First-principles data

We ran B3LYP-D4/C-PCM with no outer waters on [TeO2(C2H4NO2)(OH)3]²⁻ in aqueous solution (octahedral, singlet, ligand bound by 1 amine N; ligand, in any protonation state: glycinate) and found that its bond length from Te to the ligand's amine N is 2.360 Å, its shortest bond length from Te to oxo is 1.864 Å, its longest bond length from Te to oxo is 1.874 Å, its shortest bond length from Te to hydroxide is 2.000 Å and its longest bond length from Te to hydroxide is 2.030 Å.